DFT results

Q: What does AM05 give for HfZr3N [Pm-3m]?
A: The theoretical bandgap energy is 0.00 eV.

Task: estimate the HSE06 hybrid DFT result for tetragonal Ga1 N4 Sc3 [#139] (lattice parameters set to Sc3InN4 values).
Answer: theoretical bandgap energy 1.72 eV

Task: estimate the r2SCAN meta-GGA result for ZrTi3Mo6Cr2 [R3m] (on the lattice of Hf3ZrMo6Cr2).
Answer: theoretical bandgap energy 0.00 eV

Q: What does r2SCAN meta-GGA give for orthorhombic Cd5 Cu1 [#47] (lattice parameters set to Ag5Cu values)?
A: The theoretical bandgap energy is 0.00 eV.

Q: What does HSE06+D3(BJ) give for cinnabar-type HgSe [P3221] (+1.5% biaxial strain in the (11-20) plane)?
A: The theoretical bandgap energy is 1.29 eV.
Experimentally, unstrained HgSe (F-43m) has a band gap of 0.0 eV (zero-gap material).

Task: estimate the GW (G₀W₀@PBE) result for rhombohedral Cd1 Mg1 Te5 Zn3 [#160].
Answer: theoretical bandgap energy 2.00 eV

Q: What does GW (G₀W₀@PBEsol) give for defect chalcopyrite zinc aluminum selenide?
A: The theoretical bandgap energy is 3.50 eV.
Measurements on it find a band gap of 3.5 eV (single crystal, 298 K).

Q: What does HISS give for orthorhombic C3 Nb1 Ru1 W1 [#38]?
A: The theoretical bandgap energy is 0.00 eV.

Q: What does HSEsol give for tetragonal Ca3 Se4 Sn1 [#123] ((001)-plane biaxial strain: -1.6%)?
A: The theoretical bandgap energy is 0.44 eV.

Q: What does DFT (PBEsol) give for tetragonal Cd1 Se2 Sn1 [#123] (lattice parameters set to CdHgSe2 values)?
A: The theoretical bandgap energy is 0.00 eV.

Q: What does PBEsol0 give for monoclinic Cd1 Mg4 O6 Zn1 [#6]?
A: The theoretical bandgap energy is 3.92 eV.

Q: What does HSE06 hybrid DFT give for hexagonal IrB (iridium monoboride) [#194]?
A: The theoretical bandgap energy is 0.00 eV.

Q: What does WC give for Ga3AlN2P2 [Amm2]?
A: The theoretical bandgap energy is 0.00 eV.

Q: What does HSEsol give for trigonal Cd1 Sn1 Te2 [#156] ((0001)-plane biaxial strain: -1.5%)?
A: The theoretical bandgap energy is 0.40 eV.

Q: What does TASK give for orthorhombic Hg1 Mg2 O3 [#47]?
A: The theoretical bandgap energy is 0.00 eV.

Task: estimate the HSE06 hybrid DFT result for Zn2Si2As3P [C2].
Answer: theoretical bandgap energy 1.79 eV

Q: What does HSE06 hybrid DFT give for orthorhombic C4 Hf3 V1 [#47]?
A: The theoretical bandgap energy is 0.00 eV.

Task: estimate the HISS result for orthorhombic Co2N (dicobalt nitride) [#58] (under +5.4% shear between [010] and [100]) (remark: doubtful: it relaxed to a cell whose proportions differ from the given one's by over 8%).
Answer: theoretical bandgap energy 0.00 eV

Q: What does evGW@r²SCAN give for Ca3ZnO4 [Cmmm]?
A: The theoretical bandgap energy is 5.62 eV.

Task: estimate the HSE06 hybrid DFT result for hexagonal GeTe2 (germanium ditelluride) [#186].
Answer: theoretical bandgap energy 0.00 eV
Experiment gives GeTe2 (amorphous) an optical gap of 0.85 eV (film, as-deposited by vacuum evaporation, Tauc plot).

Q: What does HSE06 hybrid DFT give for orthorhombic Na1 S1 Se1 Y1 [#65]?
A: The theoretical bandgap energy is 2.61 eV.

Task: estimate the rVV10 result for trigonal S6 V1 Zr2 [#162].
Answer: theoretical bandgap energy 0.00 eV

Q: What does PBEsol0 give for orthorhombic Ag2 Hg1 S2 Se2 Sn1 [#42] ((001)-plane biaxial strain: -1.2%)?
A: The theoretical bandgap energy is 1.12 eV.

Task: estimate the HSE12s result for cubic Ir3 Ni1 [#221].
Answer: theoretical bandgap energy 0.00 eV